Simulation summary

| Formula | System | Method | Remark | Result |
|---|---|---|---|---|
| gaseous MoOCl2 | - | PW6B95-D3(BJ)//ωB97X-D3(BJ) | the singlet is spin-contaminated, so the true gap may be twice this | relative energy of the singlet (triplet taken as zero) 25.4 kJ/mol |
| gaseous Ir(CH3)Cl2 | - | r2SCAN-D4//ωB97X-D3(BJ) | the singlet is spin-contaminated, so the true gap may be twice this; strong spin-orbit coupling is left out | relative energy of the singlet (triplet taken as zero) 31.0 kJ/mol |
| gaseous IrCl2I | - | r2SCAN-D4//ωB97X-D3(BJ) | the singlet is spin-contaminated, so the true gap may be twice this; strong spin-orbit coupling is left out | relative energy of the singlet (triplet taken as zero) 25.7 kJ/mol |
| gaseous Ni(NH2NH)(tmeda)Cl | tmeda: tetramethylethylenediamine | PW6B95-D3(BJ)//ωB97X-D3(BJ) | a ground state's spin is unsure | relative energy of the singlet (triplet taken as zero) 2.8 kJ/mol |
| gaseous NiCl2(cod) | cod: 1,5-cyclooctadiene | ωB97M(2)//PBE0-D3(BJ) | a ground state's spin is unsure | relative singlet energy (triplet reference) -54.9 kJ/mol |
| gaseous PtHF5 | - | r2SCAN-D4//ωB97X-D3(BJ) | the singlet is spin-contaminated, so the true gap may be twice this; a species has a lower, rearranged form; strong spin-orbit coupling is left out | relative energy of the singlet (triplet taken as zero) 69.2 kJ/mol |
| gaseous Mo(SiH3O)2F2 | - | PW6B95-D3(BJ)//ωB97X-D3(BJ) | - | relative energy of the singlet (triplet taken as zero) 37.1 kJ/mol |
| gaseous Mo(SiClF2)Cl3 | - | r2SCAN-D4//ωB97X-D3(BJ) | the singlet is spin-contaminated, so the true gap may be twice this | relative energy of the singlet (triplet taken as zero) 37.0 kJ/mol |
| gaseous Ni(CH3)Cp | - | PW6B95-D3(BJ)//ωB97X-D3(BJ) | the singlet is spin-contaminated, so the true gap may be twice this | relative energy of the singlet (triplet taken as zero) 37.6 kJ/mol |
| gaseous Mo(CH3CH(CH3)O)Cl3 | - | ωB97M-V//ωB97X-D3(BJ) | the singlet is spin-contaminated, so the true gap may be twice this | relative energy of the singlet (triplet taken as zero) 33.9 kJ/mol |
| gaseous MoHI3 | - | PBE0-D3(BJ)//ωB97X-D3(BJ) | the singlet is spin-contaminated, so the true gap may be twice this | relative energy of the singlet (triplet taken as zero) 36.9 kJ/mol |
| gaseous W(OH)2Cl2 | - | ωB97M-V//ωB97X-D3(BJ) | strong spin-orbit coupling is left out | relative energy of the singlet (triplet taken as zero) 25.5 kJ/mol |